Simulation summary

| formula | space group | method | K_0 [GPa] |
|---|---|---|---|
| RhCr3AlO12 | #148 | r2SCAN+U | 39 |
| Tl3AsSe3 | #198 | r2SCAN+rVV10 | 25 |
| Nb6AuIn | Pmna | r2SCAN meta-GGA | 176 |
| Mn3Ti | #225 | r2SCAN meta-GGA | 79 |
| KMgP | P4/nmm | r2SCAN+rVV10 | 35 |
| CuRhMg4 | #97 | r2SCAN meta-GGA | 68 |
| Cd5Cs2Sb4 | #63 | r2SCAN+rVV10 | 34 |
| SnThS | #129 | r2SCAN+rVV10 | 97 |
| Pt3Zn2O8 | #212 | r2SCAN meta-GGA | 143 |
| normal spinel SnMg2O4 | #227 | r2SCAN meta-GGA | 158 |
| Se6S2 | P21/c | r2SCAN meta-GGA | 6 |
| MgBi2Lu6NaTe6 | #156 | r2SCAN meta-GGA | 49 |